First-principles data

We ran HSE on a Si atom (bonded to 4 O at 1.60 to 1.62 Å; 5.6 Å into the amorphous SiO2 from the interface) (the higher in binding energy of 2 such) in a stack of SiO₂ layer on the (001) surface of silicon (remark: one small model of the interface) and found that its intrinsic-atomic-orbital (IAO) charge of Si (ground state) is 1.85 e.
When a Si atom (bonded to 5 O at 1.65 to 1.74 Å; bonded to the added O; 1.9 Å into the amorphous SiO2 from the interface at the C face (000-1) of 4H-SiC) at interstitial O (charge -2; 0.6 Å into the amorphous SiO2 from the interface at the C face (000-1) of 4H-SiC) in a stack of nitrided SiO₂ on the (0001) and (000-1) faces of 4H-SiC is calculated with HSE (remark: one small model of the interface; a lower structure may be missing), the intrinsic-atomic-orbital (IAO) charge of Si (ground state) is 1.74 e.